First-principles data

Mo(PF₃)₃ adsorbed on tetragonal MoSi₂(110) with mixed Mo/Si termination | rev-vdW-DF2 (remark: a ligand is bound by another atom than usual) | q_Bader(ads): -0.59 e | work function change upon adsorption at one adsorbate per 1.61 nm²: 0.60 eV | largest harmonic frequency of the adsorbed species: 806 cm^-1
o-hafnium oxide [Pca2₁, orthorhombic], tantalum–aluminum complex (Ta(Hf)–Al(Hf)), charge +1, spin 1/2, about C1 symmetry, nucleus: O with 1 Al at 1.96 Å and 2 Hf at 2.04 to 2.17 Å, 2.4 Å from the atom with the most spin | r2SCAN on HSE06 geometries (remark: the electron may be partly the host's own) | ¹⁷O CQ: -2.11 MHz | local spin population from Voronoi analysis: 0.184 electrons
product complex of the gas-phase ligand exchange SiH(CH3)2(N(CH3)2) + Al(CH3)3 → Si(CH3)3(N(CH3)2) + AlH(CH3)2, spin singlet | r2SCAN-D4//ωB97X-D3(BJ) (remark: not checked against measurements) | 298 K enthalpy referenced to the isolated reactants: -111.1 kJ/mol
[Ge(C₆H₄O₂)₂(OH)(H₂O)]⁻(aq), octahedral, singlet, ligand bound by 4 phenolic O; ligand, in any protonation state: catecholate | B3LYP-D4/C-PCM with no outer waters | highest normal-mode frequency (harmonic): 3812 cm^-1
wurtzite ZnO [P63mc], Ag on Zn's site next to F on O's site, charge +1, spin 1/2, about Cs symmetry, nucleus: Zn with 4 O at 1.96 to 1.99 Å, 3.25 Å from the atom with the most spin, mean of 2 alike | HSE | ⁶⁷Zn electric quadrupole coupling e²qQ/h: 5.00 MHz | quadrupole asymmetry parameter: 0.60 | local spin population from Voronoi analysis: 0.000 electrons | s-projected spin magnetization within the atom's PAW sphere: -0.001 electrons | atomic p spin population ρp (PAW sphere): -0.001 electrons | d contribution to the site's PAW-sphere spin magnetisation: 0.003 electrons
aluminum nitride (AlN), sulfur–gallium complex (S(N)–Ga(Al)), charge 0, spin 1/2, about Cs symmetry, nucleus: N with 3 Al at 1.85 to 1.89 Å and 1 Ga at 1.96 Å, 1.96 Å from the atom with the most spin, mean of 2 alike | HSE | atomic p spin population ρp (PAW sphere): 0.051 electrons
one N guest atom on free-standing monolayer h-BN with a double vacancy (two neighbouring atoms removed) | rev-vdW-DF2 on r2SCAN+rVV10 geometries (remark: barely checked against measurements) | binding energy at the most stable site (relative to the free atom, positive if bound): 6.29 eV | energy relative to ½ N₂, at its deepest site: -1.17 eV | energy of the most stable site referenced to the pristine-sheet adatom: -5.77 eV
the reactant complex of the gas-phase protolysis Sn(CH3O)3Cl + CH3OH → Sn(CH3O)4 + HCl, singlet | PBE0-D3(BJ)//ωB97X-D3(BJ) (remark: not checked against measurements) | 298 K enthalpy referenced to the isolated reactants: -43.0 kJ/mol
Nb3B4 [Immm] | RPBE (remark: not checked against measurements) | aa component of the squared intraband plasma frequency, (ħω_p,aa)²: 37.0 eV² | bb component of the squared intraband plasma frequency, (ħω_p,bb)²: 30.2 eV² | ħ²ω_p² (Drude, E ∥ c): 27.7 eV²
Al(C2H5)2(EtCp) adsorbed on Al/Ru-terminated RuAl(110) | optB88-vdW//rev-vdW-DF2 (remark: the same calculation in rev-vdW-DF2 missed its lab check; an adsorbate's ring lies on the surface, and has nearly left its metal) | E_ads (negative if bound): -3.07 eV | energy of formation from Al(s), CH₄(g) and H₂(g): 6.43 eV
zircon-type ZrSiO₄, molybdenum atom occupying a zirconium lattice site, chemical potentials referenced to the elemental phases | rev-vdW-DF2 with HSE06 band edges (remark: not checked against measurements) | defect formation energy at mid-gap: 6.71 eV | preferred defect charge q with the electron chemical potential at mid-gap: 1 e
vanadium aluminum carbide (V₂AlC) [P6₃/mmc, hexagonal], Bᵢ migration | PBEsol on rescaled r2SCAN geometries (remark: not checked against measurements) | Em in the (001) plane (w/o ZPE): 0.79 eV | energy barrier to diffusion parallel to the (001) plane with zero-point vibrational energy from r2SCAN: 0.77 eV